1. CsCl-type RhIn (Pm-3m): PBEsol+DMFT largest long-lived d-shell local moment in the paramagnetic state 0.081 μB, max. instantaneous d moment 1.143 μB
2. ZrNbMn4 (F-43m): PBEsol+DMFT largest long-lived d-shell local moment in the paramagnetic state 0.790 μB, max. instantaneous d moment 2.163 μB
3. Zr2CrZn (P4/mmm), (110) surface, 6.9 Å film: PBEsol+DMFT largest long-lived d-shell local moment in the paramagnetic state 3.036 μB, max. instantaneous d moment 3.435 μB
4. NiSiP2 (P3m1): PBEsol+DMFT largest long-lived d-shell local moment in the paramagnetic state 0.072 μB, max. instantaneous d moment 1.012 μB
5. Rh4Co (R-3m), (10-11) facet, 4.6 Å thick film: PBEsol+DMFT largest long-lived d-shell local moment in the paramagnetic state 1.262 μB, max. instantaneous d moment 1.810 μB, effective mass enhancement 2.026
6. Ca2CoPt3Si4 (P-4m2): PBEsol+DMFT largest long-lived d-shell local moment in the paramagnetic state 0.440 μB, max. instantaneous d moment 1.423 μB
7. Mg2TiIn3S8 (R-3m), V_S^{×} defect (next to 3 In and 1 Mg), simulation box of 28 atoms: PBEsol+DMFT largest long-lived d-shell local moment in the paramagnetic state 0.943 μB, max. instantaneous d moment 1.505 μB
8. CoPdZn6 (P4/mmm), Au substituting for Pd, 1 in 4: PBEsol+DMFT largest long-lived d-shell local moment in the paramagnetic state 0.315 μB, max. instantaneous d moment 1.310 μB
9. Fe5Co (P-3m1): PBEsol+DMFT largest long-lived d-shell local moment in the paramagnetic state 1.937 μB, max. instantaneous d moment 2.414 μB
10. Zr2VFe3 (R-3m), Pt_Fe defect, substitution level 1/12: PBEsol+DMFT largest long-lived d-shell local moment in the paramagnetic state 0.444 μB, max. instantaneous d moment 1.858 μB
11. Ti6Nb3FeCo2 (Cmmm): PBEsol+DMFT largest long-lived d-shell local moment in the paramagnetic state 0.290 μB, max. instantaneous d moment 1.756 μB, effective mass enhancement 1.306
12. Hf5MoFe4 (P4/mmm), (110) facet, 4.4 Å thick film: PBEsol+DMFT largest long-lived d-shell local moment in the paramagnetic state 0.505 μB, max. instantaneous d moment 1.810 μB, effective mass enhancement 1.345
13. Cu2Te2O5Cl2 (P-4), F_Cl defect, substitution level 1/8: PBEsol+DMFT (remark: not the ground state) largest long-lived d-shell local moment in the paramagnetic state 0.881 μB, max. instantaneous d moment 0.952 μB
14. TiVS3 (P2_1/m): PBEsol+DMFT largest long-lived d-shell local moment in the paramagnetic state 0.687 μB, max. instantaneous d moment 1.954 μB, effective mass enhancement 1.600
15. B2 TiRu (Pm-3m), Nb substituting for Ru, 25% Nb: PBEsol+DMFT largest long-lived d-shell local moment in the paramagnetic state 0.221 μB, max. instantaneous d moment 1.770 μB
16. Pd4Ni2Si5Ge3 (Cm): PBEsol+DMFT largest long-lived d-shell local moment in the paramagnetic state 0.018 μB, max. instantaneous d moment 0.973 μB, effective mass enhancement 1.044
17. Mn2Co3Ge (Cmmm): PBEsol+DMFT largest long-lived d-shell local moment in the paramagnetic state 3.517 μB, max. instantaneous d moment 3.684 μB
18. Mg2MnAu9 (P4/mmm): PBEsol+DMFT (remark: doubtful: differences from other cells or methods may come from unequal k-meshes, smearings or other settings) largest long-lived d-shell local moment in the paramagnetic state 4.017 μB, max. instantaneous d moment 4.085 μB
19. Fe6IrAl (C2/m): PBEsol+DMFT largest long-lived d-shell local moment in the paramagnetic state 2.176 μB, max. instantaneous d moment 2.555 μB
20. Ti4CO (I4_1md), (110) facet, 9.9 Å thick film: PBEsol+DMFT largest long-lived d-shell local moment in the paramagnetic state 0.433 μB, max. instantaneous d moment 1.645 μB, effective mass enhancement 1.298
21. Zr2VMnGe2 (P-4m2), Fe substituting for Mn, 1 in 4: PBEsol+DMFT (remark: doubtful: the result may owe much to the strain of another method's geometry) largest long-lived d-shell local moment in the paramagnetic state 2.097 μB, max. instantaneous d moment 2.753 μB
22. BaFe2Si2 (I4/mmm), (100) facet, 8.1 Å thick film: PBEsol+DMFT largest long-lived d-shell local moment in the paramagnetic state 1.560 μB, max. instantaneous d moment 2.129 μB
23. CaMnRuGe2 (I-4m2): PBEsol+DMFT largest long-lived d-shell local moment in the paramagnetic state 2.923 μB, max. instantaneous d moment 3.220 μB
24. Ca2FePbO6 (P2_1/c), Li_Ca defect, substitution level 1/8: PBEsol+DMFT (remark: not the ground state) largest long-lived d-shell local moment in the paramagnetic state 4.471 μB, max. instantaneous d moment 4.527 μB
25. MnCoGa (I4mm), (110) surface, 8.3 Å film: PBEsol+DMFT largest long-lived d-shell local moment in the paramagnetic state 3.506 μB, max. instantaneous d moment 3.668 μB
26. Fe2Co3Ge (P-3m1), (10-10) facet, 3.4 Å thick film: PBEsol+DMFT largest long-lived d-shell local moment in the paramagnetic state 2.774 μB, max. instantaneous d moment 2.923 μB
27. MnFe2Co8Ni (Cmm2): PBEsol+DMFT largest long-lived d-shell local moment in the paramagnetic state 1.577 μB, max. instantaneous d moment 2.563 μB, effective mass enhancement 2.255
28. L10 NiFe (P4/mmm), Pd substituting for Fe, 12.5% Pd: PBEsol+DMFT largest long-lived d-shell local moment in the paramagnetic state 2.293 μB, max. instantaneous d moment 2.612 μB
29. zircon-type TmCrO4, (110) facet, 5.0 Å thick film: PBEsol+DMFT largest long-lived d-shell local moment in the paramagnetic state 0.970 μB, max. instantaneous d moment 1.789 μB, effective mass enhancement 2.392
30. RhNi3Se8 (P-3m1), sheet, 2 layers: PBEsol+DMFT largest long-lived d-shell local moment in the paramagnetic state 0.034 μB, max. instantaneous d moment 1.202 μB, effective mass enhancement 1.057
31. Zr2Co3Si4 (P2_1/c), Ta_Zr defect, substitution level 1/8: PBEsol+DMFT largest long-lived d-shell local moment in the paramagnetic state 0.104 μB, max. instantaneous d moment 1.356 μB
32. Nb2AlC MAX phase (P6_3/mmc): PBEsol+DMFT largest long-lived d-shell local moment in the paramagnetic state 0.093 μB, max. instantaneous d moment 1.695 μB